Simulation summary

- ordered Sc<sub>0.25</sub>Al<sub>0.75</sub>N [Cm, monoclinic], (010) facet, 4.8 Å thick: DFT-PBE conduction band minimum below the vacuum level 2.87 eV
- ordered Si<sub>0.5</sub>Ge<sub>0.5</sub> [P3m1, trigonal], (11-20) facet, hydrogen-terminated film, 7.8 Å thick: HSE06@PBE conduction band minimum below the vacuum level 3.13 eV
- WSSe, sheet: DFT-r2SCAN (remark: doubtful) conduction band minimum below the vacuum level 4.00 eV
- KScSTe [R3m], (11-20) surface, 8.1 Å film: DFT-PBE conduction band minimum below the vacuum level 2.83 eV
- ZnSiN<sub>2</sub> [P3m1, trigonal], (11-20) facet, 6.1 Å thick: HSE06@PBE conduction band minimum below the vacuum level 3.64 eV
- ScBiSb2Te6, sheet: DFT-PBE (remark: doubtful) conduction band minimum below the vacuum level 4.03 eV
- BiNaS<sub>2</sub> [R-3m, rhombohedral], (11-20) facet, 16.3 Å thick: rSCAN conduction band minimum below the vacuum level 3.15 eV
- MgSiN<sub>2</sub> [R3m, rhombohedral], (11-20) facet, 9.2 Å thick: PBE+D3 conduction band minimum below the vacuum level 3.10 eV